Crystal, Symmetry, System, Method, Formation energy per atom [eV per atom]
Pt₆AgAu, "P4/mmm, tetragonal", 2/2 superlattice, MACE-MPA-0 (machine-learned potential), 0.06